Simulation summary

Q: What does DFT (r2SCAN) give for a (101) thin film of RuTi3Zn2 (about 9 Å thick ({310} on the underlying cubic axes), with Hf for the outermost Ti)?
A: The total magnetic moment per atom is 0.1 μB/atom.

Q: What does MACE-MPA-0 (machine-learned potential) give for tetragonal Mo4Sc3 (space group No. 139)?
A: The wavenumber of the lowest-lying optical phonon at the Brillouin zone centre (negative if imaginary) is 61.06 cm^-1.